Calculated properties

| Compound | System | Functional | Remark | ⁶⁷Zn isotropic hyperfine parameter A_iso [MHz] | Principal value of A(⁶⁷Zn) with the smallest magnitude [MHz] | ⁶⁷Zn hyperfine coupling Ayy (intermediate-magnitude principal value) [MHz] | Principal ⁶⁷Zn hyperfine coupling constant of largest magnitude [MHz] |
|---|---|---|---|---|---|---|---|
| amorphous InGaZnO4 | Zn atom (neighbours O at 1.90, 1.99 and 2.12 Å; H at 1.76 Å; nearest metal Ga at 2.86 Å; 1.76 Å from the defect) at an O vacancy holding one H (charge 0; as H on metal; the missing O was bonded to 1 Ga and 2 Zn; nearest metals Ga at 1.9 Å, Zn at 1.9 Å, Zn at 2.2 Å, Zn at 3.4 Å and Ga at 3.8 Å) | r²SCAN | not checked against measurements; a learned potential made the glass; it may ionize in a larger cell; the isotropic part lacks core polarization; this form is never the stable one in HSE06 | 35.0 | 32.1 | 33.7 | 39.3 |
| amorphous indium gallium zinc oxide with an atomic ratio of In:Ga:Zn = 1:1:4 | Zn atom (neighbours O at 1.87, 1.92 and 2.00 Å; nearest metal Ga at 2.64 Å; 4.89 Å from the defect) at an O vacancy holding one H (charge 0; as H on metal; the missing O was bonded to 2 Ga and 2 Zn; nearest metals Ga at 1.8 Å, Zn at 1.8 Å, Zn at 2.5 Å, Ga at 2.6 Å and Zn at 3.3 Å) | LAK on r²SCAN geometries | not checked against measurements; a learned potential made the glass; it may ionize in a larger cell; the isotropic part lacks core polarization; this form is never the stable one in HSE06 | 96.0 | 85.0 | 86.0 | 116 |
| amorphous Ga-Zn oxide (Ga:Zn = 1:5) | Zn atom (neighbours O at 1.95, 1.97 and 1.98 Å; H at 1.68 Å; nearest metal Zn at 2.96 Å; 1.68 Å from the defect) at an O vacancy holding one H (charge 0; as H on metal; the missing O was bonded to 4 Zn; nearest metals Zn at 2.0 Å, Zn at 2.0 Å, Zn at 2.1 Å, Zn at 2.3 Å and Zn at 3.5 Å) | r²SCAN | not checked against measurements; a learned potential made the glass; it may ionize in a larger cell; the isotropic part lacks core polarization; this form is never the stable one in HSE06 | 28.2 | 26.3 | 26.5 | 31.8 |
| a-Ga-Zn-O (cation ratio Ga:Zn = 1:2) | Zn atom (neighbours O at 1.92, 2.01 and 2.03 Å; nearest metal Zn at 2.80 Å; 1.88 Å from the defect) at an O vacancy with one H 2.9 Å away (charge 0; as H on metal; the missing O was bonded to 1 Ga and 3 Zn; the metals nearest to the vacant site are Zn at 1.7 Å, Zn at 1.9 Å, Ga at 3.4 Å, Zn at 3.4 Å and Ga at 3.6 Å) | r²SCAN | not checked against measurements; a learned potential made the glass; the isotropic part lacks core polarization; this form is never the stable one in HSE06 | 299 | 291 | 292 | 316 |
| amorphous indium gallium zinc oxide with an atomic ratio of In:Ga:Zn = 2:1:2 | Zn atom (neighbours O at 1.92, 1.95 and 2.00 Å; H at 1.64 Å; nearest metal Zn at 2.73 Å; 1.64 Å from the defect) at an O vacancy holding one H (charge 0; as H on metal; the missing O was bonded to 1 In and 3 Zn; nearest metals Zn at 1.8 Å, Zn at 2.3 Å, Zn at 2.3 Å, In at 3.1 Å and Zn at 3.6 Å) | HSE06 on r²SCAN geometries | not checked against measurements; a learned potential made the glass; the isotropic part lacks core polarization; this form is never the stable one in HSE06 | 21.3 | 19.4 | 20.4 | 24.1 |
| amorphous Ga-Zn oxide (Ga:Zn = 1:1) | Zn atom (neighbours O at 1.90, 1.92 and 1.93 Å; nearest metal Ga at 3.20 Å; 2.56 Å from the defect) at an O vacancy holding one H (charge 0; as H on metal; the missing O was bonded to 2 Ga and 2 Zn; nearest metals Zn at 1.8 Å, Ga at 2.1 Å, Zn at 2.6 Å, Ga at 2.8 Å and Zn at 3.1 Å) | HSE06 on r²SCAN geometries | not checked against measurements; a learned potential made the glass; it may ionize in a larger cell; the isotropic part lacks core polarization; this form is never the stable one in HSE06 | 87.1 | 86.0 | 86.2 | 89.1 |
| a-Ga-Zn-O (cation ratio Ga:Zn = 2:1) | Zn atom (neighbours O at 1.92, 2.07, 2.08 and 2.11 Å; nearest metal Zn at 2.86 Å; 4.23 Å from the defect) at an O vacancy holding one H (charge 0; as H on metal; the missing O was bonded to 2 Ga and 1 Zn; nearest metals Zn at 1.7 Å, Ga at 2.1 Å, Ga at 2.5 Å, Ga at 3.0 Å and Ga at 3.2 Å) | HSE06 on r²SCAN geometries | not checked against measurements; a learned potential made the glass; it may ionize in a larger cell; the isotropic part lacks core polarization; this form is never the stable one in HSE06 | 4.2 | 4.1 | 4.1 | 4.3 |
| amorphous In-Ga-Zn oxide (In:Ga:Zn = 4:1:1) | Zn atom (neighbours O at 1.87, 1.91 and 1.93 Å; nearest metal In at 3.05 Å; 1.96 Å from the defect) at an O vacancy with one H 4.2 Å away (charge 0; as H on metal; the missing O was bonded to 1 In and 2 Ga; the metals nearest to the vacant site are In at 1.9 Å, Zn at 2.0 Å, In at 2.4 Å, In at 2.5 Å and Ga at 3.4 Å) | r²SCAN | not checked against measurements; a learned potential made the glass; the structure isn't a minimum in HSE06; the isotropic part lacks core polarization; this form is never the stable one in HSE06 | 7.4 | 0.7 | 3.2 | 18.3 |